DFT results

We ran PBE0-D3(BJ)//ωB97X-D3(BJ) on the gas-phase dissociative ionization e⁻ + RuMe → Ru + CH3⁺ + 2 e⁻ (remark: not checked against measurements; an atom's spin-orbit lowering may be too small) and found that its minimum energy thermochemically required for the reaction at 0 K is 12.22 eV. We ran ωB97M-V//ωB97X-D3(BJ) on the gas-phase ion-pair formation e⁻ + Cu(OEt) → Cu⁻ + OEt⁺ (rearranged) + e⁻ (remark: not checked against measurements) and found that its minimum energy thermochemically required for the reaction at 0 K is 7.67 eV. We ran CCSD(T)//ωB97X-D3(BJ) on H⁻ formation from gaseous CHBr3 by electron-induced ion-pair dissociation, leaving CBr3⁺ (remark: not checked against measurements) and found that its minimum energy thermochemically required for the reaction at 0 K is 11.08 eV. When the gas-phase dissociative electron attachment e⁻ + Zr(MeCp) → Zr + MeCp⁻ is calculated with r²SCAN-D4//ωB97X-D3(BJ) (remark: not checked against measurements; a ground state's spin is unsure; an atom's spin-orbit lowering may be too small), the minimum energy thermochemically required for the reaction at 0 K is 2.69 eV. We ran ωB97M-V//ωB97X-D3(BJ) on the gas-phase ion-pair formation e⁻ + CF3SO3H → CF3SO3⁺ (rearranged) + H⁻ + e⁻ (parent molecule: trifluoromethanesulfonic acid) (remark: not checked against measurements) and found that its minimum energy thermochemically required for the reaction at 0 K is 12.37 eV. We ran PBE0-D3(BJ)//ωB97X-D3(BJ) on the gas-phase dissociative electron attachment e⁻ + Zr(NEt2)2 → Zr(NEt2)⁻ + NEt2 (remark: not checked against measurements; a ground state's spin is unsure) and found that its minimum energy thermochemically required for the reaction at 0 K is 3.32 eV. We ran B2GP-PLYP-D3(BJ)//ωB97X-D3(BJ) on H⁻ formation from gaseous BH2(SiH3) by electron-induced ion-pair dissociation, leaving BH(SiH3)⁺ (remark: not checked against measurements) and found that its minimum energy thermochemically required for the reaction at 0 K is 11.22 eV. We ran ωB97M-V//ωB97X-D3(BJ) on the gas-phase dissociative electron attachment e⁻ + nBu → CH3CH2CH2CH⁻ + H (parent molecule: butyl radical) (remark: not checked against measurements) and found that its minimum energy thermochemically required for the reaction at 0 K is 4.01 eV. When the gas-phase dissociative electron attachment e⁻ + Si(nPr)Cl2 → SiCl2 + nPr⁻ is calculated with PBE0-D3(BJ)//ωB97X-D3(BJ) (remark: not checked against measurements), the minimum energy thermochemically required for the reaction at 0 K is 2.21 eV. We ran CCSD(T)//ωB97X-D3(BJ) on the gas-phase dissociative electron attachment e⁻ + AlMe2(nPr) → AlMe(nPr) + CH3⁻ (remark: not checked against measurements) and found that its minimum energy thermochemically required for the reaction at 0 K is 3.50 eV. We ran CCSD(T)//ωB97X-D3(BJ) on F⁻ formation from gaseous SiFCl2I by electron-induced ion-pair dissociation, leaving SiCl2I⁺ (remark: not checked against measurements) and found that its minimum energy thermochemically required for the reaction at 0 K is 10.73 eV. When the gas-phase dissociative ionization e⁻ + Al(MeCp) → Al⁺ + MeCp + 2 e⁻ is calculated with r²SCAN-D4//ωB97X-D3(BJ) (remark: not checked against measurements), the minimum energy thermochemically required for the reaction at 0 K is 9.96 eV. When the gas-phase electron-impact dissociative ionization PO2H + e⁻ → H⁺ + PO2 + 2e⁻ is calculated with PBE0-D3(BJ)//ωB97X-D3(BJ) (remark: not checked against measurements), the minimum energy thermochemically required for the reaction at 0 K is 16.94 eV. We ran B2GP-PLYP-D3(BJ)//ωB97X-D3(BJ) on the gas-phase electron-impact dissociative ionization SnOF + e⁻ → F⁺ + SnO + 2e⁻ (remark: not checked against measurements) and found that its minimum energy thermochemically required for the reaction at 0 K is 20.12 eV. We ran r²SCAN-D4//ωB97X-D3(BJ) on the gas-phase ion-pair formation e⁻ + RhCp(C2H4)2 → RhCp(C2H4)⁻ + C2H4⁺ + e⁻ (remark: not checked against measurements) and found that its minimum energy thermochemically required for the reaction at 0 K is 10.94 eV. We ran PBE0-D3(BJ)//ωB97X-D3(BJ) on the dissociative attachment process e + InHCl → Cl + InH⁻ in the gas phase (remark: not checked against measurements) and found that its minimum energy thermochemically required for the reaction at 0 K is 2.40 eV.